B2GP-PLYP-D3(BJ)//ωB97X-D3(BJ) predicts that gaseous Zn(NHtBu) (name: (tert-butylamido)zinc) (remark: not checked against measurements) has an IE_v of 7.48 eV, a vertical electron affinity of 1.06 eV, an adiabatic electron affinity (EA_a) of 1.23 eV and an E(neutral) − E(anion) at the anion's equilibrium geometry of 1.49 eV.

r2SCAN+rVV10//rev-vdW-DF2 gives SiH$_{2}$F$_{2}$(a) → SiHF$_{2}$(a) + H(a) on the Si-terminated (111) face of TiSi$_{2}$, Strukturbericht C54 (remark: not checked against measurements) a surface reaction energy ΔE, each adsorbate in its own cell of -0.29 eV.